ZrSSe (S-Zr-Se upward) on PtSe2, AbC BaC stacked heterobilayer (stacking sequence read from the bottom up, capital letters denote anions, lattice-matched by strain) was studied in rev-vdW-DF2 (remark: not checked against measurements), where its dipole potential step (upper vacuum relative to lower vacuum) equals -21.9 mV, its in-plane rigid-layer mode frequency equals 14.9 cm^-1 and its out-of-plane rigid-layer mode frequency equals 31.6 cm^-1.
Within HSE06-D3(BJ) on r2SCAN+rVV10 geometries, a bilayer of GaSe-type GaInS2 (S-In-Ga-S from the bottom) on PtSe2 in AbC BaaB stacking (stacking sequence read from the bottom up, capital letters denote anions, lattice-matched by strain) (remark: not checked against measurements) is found to have a dipole potential step (upper vacuum relative to lower vacuum) of 449.8 mV.